{"formula": "tetragonal As1 Cs1 K2 O4", "sg": "I-42m", "xc": "DFT (PBEsol)", "formation energy per atom [eV per atom]": -1.75}
{"formula": "tetragonal Au2 Bi1 Sr2", "sg": "P4/mbm", "xc": "r2SCAN+SOC", "formation energy per atom [eV per atom]": -0.81}
{"formula": "orthorhombic Ge4 Hf1 V6 Zr1", "sg": "Amm2", "xc": "hybrid DFT (HSE06)", "remark": "doubtful: it includes the strain energy of another functional's geometry", "formation energy per atom [eV per atom]": -0.56}
{"formula": "HI", "sg": "Pnma", "xc": "DFT (LDA)", "formation energy per atom [eV per atom]": -0.31}
{"formula": "trigonal Mo2 S8 Sn1", "sg": "P-3m1", "xc": "rev-vdW-DF2", "formation energy per atom [eV per atom]": -0.20}
{"formula": "orthorhombic Be4 Hg1 S3 Se2", "sg": "Imm2", "xc": "PET-MAD-S 1.6 (machine-learned potential)", "formation energy per atom [eV per atom]": -0.88}
{"formula": "hexagonal Laves phase Mn2Co3Ge", "xc": "hybrid DFT (HSE06)", "formation energy per atom [eV per atom]": -0.27}
{"formula": "tetragonal N1 O2 Pb1 Ta1", "sg": "P4/mmm", "xc": "SevenNet-l3i5 (machine-learned potential)", "formation energy per atom [eV per atom]": -1.55}
{"formula": "CoFe3Ni4", "sg": "P4/mmm", "xc": "DFT (PBEsol)", "formation energy per atom [eV per atom]": -0.04}
{"formula": "Zr2NbCo2", "sg": "Immm", "xc": "hybrid DFT (HSE06)", "formation energy per atom [eV per atom]": 0.02}
{"formula": "orthorhombic Mn5 Ni6 Si1", "sg": "Immm", "xc": "BEEF-vdW", "remark": "doubtful: it includes the strain energy of another functional's geometry", "formation energy per atom [eV per atom]": -0.17}
{"formula": "Nb4Zn3", "sg": "P6/mmm", "xc": "r2SCAN+rVV10", "formation energy per atom [eV per atom]": -0.18}
{"formula": "tetragonal Ca1 Co1 Ni1 Sn2", "sg": "I-4m2", "xc": "optPBE-vdW", "formation energy per atom [eV per atom]": -0.27}
{"formula": "cubic Au1 Ni4 Ti1", "sg": "F-43m", "xc": "DFT (PBEsol)", "formation energy per atom [eV per atom]": -0.34}
{"formula": "CrSi2-type tantalum digermanide", "xc": "DFT (LDA)", "formation energy per atom [eV per atom]": -0.33}
{"formula": "tetragonal Al1 As2 Ga1 Ni10", "sg": "I4/mmm", "xc": "BEEF-vdW", "formation energy per atom [eV per atom]": -0.32}